r²SCAN+rVV10 gives tetragonal (P42/nmc) ZrO2 with Lu on 12.5% of the cation sites and Nb on 12.5% of the cation sites (stress-free, one quasi-random Zr24Lu4Nb4O64 cell) an effective coordination number of lutetium of 7.7, an average bond distance of Lu to its bonded neighbors of 2.278 Å, an effective coordination number of zirconium of 6.8, an average bond distance of Zr to its bonded neighbors of 2.156 Å, an effective coordination number of niobium of 4.3 and an average bond distance of Nb to its bonded neighbors of 1.913 Å. a collision-limit estimate on r²SCAN-D4//PBE0-D3(BJ) gives the gas-phase reaction RuI4 → RuI3 + I (remark: not checked against measurements) a common logarithm of an upper bound on the high-pressure-limit rate constant in s⁻¹ at 200 °C of -1.1, a common logarithm of an upper bound on the high-pressure-limit rate constant in s⁻¹ at 300 °C of 2.3 and a common logarithm of an upper bound on the high-pressure-limit rate constant in s⁻¹ at 400 °C of 4.7. PBEsol (partly with r²SCAN force constants) + T-matrix and Boltzmann transport predicts that V on Si's site in β-Si3N4 (space group P63/m) (charge -1, 2 unpaired electrons, no free-carrier scattering, 1e20 defects/cm³) (remark: the same calculation in r2SCAN missed its lab check on dopants that give free carriers; the defect's scattering is probably a little low; leaves out scattering by the defect's spin or reorientation; this method makes the pure crystal's conductivity far too high) has an average inverse phonon lifetime due to defects at 2 THz of 1.9 ns⁻¹, an average inverse phonon lifetime due to defects at 3 THz of 29 ns⁻¹, an average inverse phonon lifetime due to defects at 4 THz of 140 ns⁻¹, an average inverse phonon lifetime due to defects at 6 THz of 190 ns⁻¹, an average inverse phonon lifetime due to defects at 8 THz of 160 ns⁻¹ and an average inverse phonon lifetime due to defects at 12 THz of 110 ns⁻¹. rev-vdW-DF2 predicts that CH3OH* dissociation into CH3* and OH* on the Al/Ni-terminated NiAl(110) surface (remark: not checked against measurements) has an energy change of the surface reaction, each species adsorbed on its own of -0.41 eV.